Simulation summary

Ge5Si (space group P3m1), P substituting for Si, 1 in 4 by PBE+D3(BJ) (remark: doubtful) → total magnetic moment per cell 0.325 μ_B, largest single-site spin moment (m_max) 0.034 μ_B
beta-Si3N4, Sb-on-Si substitution, 1 in 12 by PBEsol0 (remark: doubtful) → total magnetic moment per cell 0.000 μ_B, largest single-site spin moment (m_max) 0.000 μ_B
In2Al2AsPSb2 (space group Pmm2), Sn-on-Al substitution (next to 2 P and 2 Sb), 25% Sn by r2SCAN0 (remark: doubtful) → total magnetic moment per cell 0.000 μ_B, largest single-site spin moment (m_max) 0.000 μ_B
YScSi2O7 (space group C2), Al-on-Si substitution, 1 in 6 by vdW-DF-cx → total magnetic moment per cell 1 μ_B, largest single-site spin moment (m_max) 0.478 μ_B
AgZn2InSe4 (space group P1), neutral Zn monovacancy (site 1 of 2), 32-atom cell by PBE (remark: doubtful) → total magnetic moment per cell 0.388 μ_B, largest single-site spin moment (m_max) 0.048 μ_B
zinc-blende InAs (space group F-43m), neutral As vacancy, 32-atom cell by r2SCAN (remark: doubtful) → total magnetic moment per cell 0.334 μ_B, largest single-site spin moment (m_max) 0.021 μ_B
ordered In0.25Al0.75N (space group Cm), neutral N monovacancy (site 1 of 4), 32-atom cell by PBEsol (remark: doubtful: the moment doesn't fit the electron count, so bands are partly filled on this k-mesh) → total magnetic moment per cell 0.526 μ_B, largest single-site spin moment (m_max) 0.016 μ_B
wolframite-type MnMoO4, vanadium-on-Mo substitution, 1 in 4 by mBJ (remark: doubtful) → total magnetic moment per cell 0.307 μ_B, largest single-site spin moment (m_max) 3.913 μ_B
YAl4N5 (space group R-3m), C-on-N substitution (site 1 of 3), 5% C by PBE (remark: doubtful: the moment doesn't fit the electron count, so bands are partly filled on this k-mesh) → total magnetic moment per cell 0.887 μ_B, largest single-site spin moment (m_max) 0.370 μ_B
TiHfO4 (space group F-43m), Ga substituting for Hf, 1 in 4 by PBEsol (remark: doubtful) → total magnetic moment per cell 0.195 μ_B, largest single-site spin moment (m_max) 0.024 μ_B
ferroelectric LiNbO3 (space group R3c), neutral Li vacancy, 40-atom cell by PBEsol → total magnetic moment per cell 0.996 μ_B, largest single-site spin moment (m_max) 0.089 μ_B
SrMg2As2 (space group P-3m1), Sb-on-Mg substitution, under -3% of biaxial strain in the (0001) plane (on the ordered crystal's own axes), 1 in 12 by SCAN (remark: doubtful: the moment doesn't fit the electron count, so bands are partly filled on this k-mesh) → total magnetic moment per cell 0.558 μ_B, largest single-site spin moment (m_max) 0.067 μ_B
Si6CN7 (space group P-3), far pair by PBEsol (remark: doubtful: the moment doesn't fit the electron count, so bands are partly filled on this k-mesh) → total magnetic moment per cell 1.386 μ_B, largest single-site spin moment (m_max) 0.245 μ_B
rhombohedral Ca3SiO5 (space group R3m), Cu substituting for Ca (site 3 of 3), 1 in 9 by revPBE+D3(BJ) → total magnetic moment per cell 1 μ_B, largest single-site spin moment (m_max) 0.519 μ_B
ordered Ge0.5Si2.5N4 (space group Pm), C-on-N substitution (site 6 of 8), 1 in 24 by PBE → total magnetic moment per cell 1 μ_B, largest single-site spin moment (m_max) 0.377 μ_B
Mg6CdZnO8 (space group P4/mmm), As-on-O substitution (next to 6 Mg), 1 in 16 by r2SCAN+rVV10 → total magnetic moment per cell 0.997 μ_B, largest single-site spin moment (m_max) 0.285 μ_B